DFT (r2SCAN) gives Mn3 Sc2 W1 (C2/m, #12) a formation energy of 0.0 eV per atom.
DFT (r2SCAN) predicts that Ce4 Ge5 Si2 (P2/m, #10) has a formation energy of -0.8 eV per atom.
DFT (r2SCAN) gives As1 Cs2 F6 Na1 (Fm-3m, #225) a formation energy of -2.7 eV per atom.
DFT (r2SCAN) predicts that Au1 Cu5 La6 (Immm, #71) has a formation energy of -0.2 eV per atom.